Calculated properties

With LDA, we obtain for the (100) facet of tetragonal rutile VO₂ (film thickness 4.5 Å) a DOS near E_F (about ±0.2 eV) of 0.402 states/eV per atom, a spin polarization near E_F of 95.58 % and a maximum atom-resolved spin moment of 1.130 μ_B.
With PBE, we obtain for HfNbN2 (P4/mmm) (remark: doubtful) a DOS near E_F (about ±0.4 eV) of 0.422 states/eV per atom.